First-principles data

compound; case; theory; remark; slab energy in excess of the bulk crystal and free H₂O at 0 K, divided by the total area of both surfaces [J/m^2]; energy with respect to the bulk monoclinic (P21/c) phase and isolated H₂O at 0 K [meV per cation]
freestanding (101)-oriented HfO₂ thin film 8 cation layers thick, cut from the ferroelectric orthorhombic Pca2_1 phase; polar axis [001], H₂O-covered surfaces (3 H₂O/36 Å² each); one-shot HSE06 on r2SCAN+rVV10 orbitals and geometries; "not checked against measurements; includes the effect of the field from its faces' net charge; it may have no barrier to the lower form; only metastable"; 0.115; 104.4